formula	symmetry	theory	remark	energy of mixing from ZnAl2Se4 and ZnAl2S4 in the P-42m structure [meV/atom]
monoclinic ZnAl$_{2}$Se$_{2}$S$_{2}$	P2	PBEsol+D3	doubtful: it includes the strain energy of another functional's geometry	5.248
monoclinic ZnAl$_{2}$SeS$_{3}$	Cm	LDA+U	-	5.257